{"formula": "2×1-reconstructed Si(001), otherwise H-terminated", "case": "reaction Si3H8(g) → SiH(SiH3)2* + H* (dissociative adsorption; SiH(SiH3)2 goes to the Ge atom and H to the Si atom) at the two atoms of one dimer (bare Si and bare Ge), surface cell area 2.36 nm²", "xc": "ωB97M-V//r2SCAN+rVV10", "remark": "not checked against measurements", "ΔE_ads before reaction (negative if bound) [eV]": -0.76, "reaction energy from separated reactants to product [eV]": -2.61}
{"formula": "H/Ge(110)", "case": "reaction SnH4(g) + H* → SnH3* + H2(g) (exchange with a surface group; the two bonds swap partners) at a surface Ge atom, surface cell area 1.36 nm²", "xc": "rev-vdW-DF2//r2SCAN+rVV10", "remark": "not checked against measurements", "ΔE_ads before reaction (negative if bound) [eV]": -0.17, "reaction energy from separated reactants to separated products, best site found [eV]": -0.63}
{"formula": "α-cristobalite SiO2(101) at a single-silanol coverage of 4.9 groups/nm²", "case": "etch step (*O)TiF3 + HF(g) → *OH + TiF4(g) (HF breaking the last Ti-O back bond; once the site has reacted with 2 HF; Ti in place of the reacting Si atom; the site also has a dative bond to *OH), 1.63 nm² supercell", "xc": "HSE06-D3(BJ)//r2SCAN+rVV10", "remark": "not checked against measurements", "energy of adsorption before reaction (negative = favourable) [eV]": -0.53, "reaction energy from separated reactants to separated products [eV]": 0.44, "ΔE_rxn (separated reactants → separated products, best site found) [eV]": 0.29, "energy of reaction from infinitely separated reactants to surface-bound products prior to desorption [eV]": -0.12}
{"formula": "fluorinated α-Al2O3 (0001) surface with an F coverage of 15.3 nm⁻²", "case": "ligand transfer F* + BCl3 → Cl* + BFCl2, which hands Cl to a top Al atom (originally bonded to 3 O and 3 F; already with 1 Cl in place of as many F), surface unit cell of 1.37 nm²", "xc": "HSE06-D3(BJ)//r2SCAN+rVV10", "remark": "not checked against measurements", "adsorption energy of the reactant in the initial state, negative when bound [eV]": -0.41, "ΔE_r between separated reactants and separated products, surface in its lowest-lying structure found [eV]": 0.58}
{"formula": "2×1-reconstructed Si(001), otherwise H-terminated", "case": "reaction AsH2C(CH3)3(g) → AsHC(CH3)3* + H* (dissociative adsorption) at neighbouring atoms of two dimers in one row (bare Si and bare Si), surface cell area 2.36 nm²", "xc": "RPBE//r2SCAN+rVV10", "remark": "not checked against measurements", "ΔE_ads before reaction (negative if bound) [eV]": -0.43, "reaction energy from separated reactants to product [eV]": -2.03}
{"formula": "amorphous InGaZnO4 with 6.9 OH/nm²", "case": "reaction O-BCl2* + H2O → O-BCl(OH)* + HCl (co-reactant's ligand exchange; following O-H* + BCl3 → O-BCl2* + HCl; the grafted B is bonded to one O and one OH of the surface), surface cell area 1.16 nm²", "xc": "HSE06-D3(BJ)//r2SCAN+rVV10", "remark": "not checked against measurements; one patch of a glass that a learned potential made", "ΔE_ads before reaction (negative if bound) [eV]": -0.99, "reaction energy from separated reactants to separated products [eV]": 0.09, "reaction energy from separated reactants to separated products, best site found [eV]": -0.08}
{"formula": "HfO2(001) (monoclinic phase, bare surface)", "case": "etch step CF3I(g) → CF3 (on 1 O) + I (on 2 Hf) (CF3I breaking its C-I bond), surface unit cell of 1.06 nm²", "xc": "HSE06-D3(BJ)//r2SCAN+rVV10", "remark": "not checked against measurements; the surface is metastable, as it has a lower form", "adsorption energy of the reactant in the initial state, negative when bound [eV]": -0.80, "reaction energy relative to the separated reactants [eV]": -3.37}
{"formula": "bare AlAs(110) surface", "case": "reaction AsH3(g) → AsH2* + H* (dissociative adsorption; AsH2 goes to the Al atom and H to the As atom) at two bonded surface atoms (bare Al and bare As), surface cell area 1.36 nm²", "xc": "RPBE//r2SCAN+rVV10", "remark": "not checked against measurements", "ΔE_ads before reaction (negative if bound) [eV]": -0.23, "reaction energy from separated reactants to product [eV]": 0.26, "reaction energy ΔE, separated reactants → product, at the most favorable site found [eV]": -0.28}
{"formula": "bare InAs(001)-β2(2×4)", "case": "reaction AsH3(g) → AsH2* + H* (dissociative adsorption) at the two atoms of one dimer (bare As and bare As), first-layer dimer, supercell area 2.96 nm²", "xc": "rev-vdW-DF2//r2SCAN+rVV10", "remark": "not checked against measurements", "ΔE_ads before reaction (negative if bound) [eV]": -0.40, "reaction energy from separated reactants to product [eV]": 0.14}
{"formula": "clean GaN(000-1)-2×2 with Ga adatoms", "case": "reaction C3H8(g) → CH(CH3)2* + H* (dissociative adsorption; CH(CH3)2 goes to the Ga adatom and H to the N rest atom) at an adatom and the nearest rest atom (bare Ga and bare N), 1.05 nm² cell", "xc": "r2SCAN+rVV10", "remark": "not checked against measurements", "ΔE_ads before reaction (negative if bound) [eV]": -0.49, "reaction energy from separated reactants to product [eV]": -2.58}
{"formula": "clean Pnma-NiSi(010) (shortest cell edge along b)", "case": "etch step HCl(g) → Cl (on 2 Ni) + H (on 1 Si) (HCl breaking its H-Cl bond), surface unit cell of 1.13 nm²", "xc": "rev-vdW-DF2//r2SCAN+rVV10", "remark": "not checked against measurements; the surface is metastable, as it has a lower form", "adsorption energy of the reactant in the initial state, negative when bound [eV]": -0.32, "reaction energy relative to the separated reactants [eV]": -1.38}
{"formula": "hydroxylated beta-Ga2O3 (010) surface with 5.8 terminal and 5.8 bridging OH groups per square nanometre", "case": "reaction O-H* + InCl3 → O-InCl2* + HCl (first ligand exchange), surface cell area 1.37 nm²", "xc": "rev-vdW-DF2//r2SCAN+rVV10", "remark": "not checked against measurements", "ΔE_ads before reaction (negative if bound) [eV]": -1.84, "reaction energy from separated reactants to separated products [eV]": 0.22, "reaction energy from separated reactants to separated products, best site found [eV]": -1.20}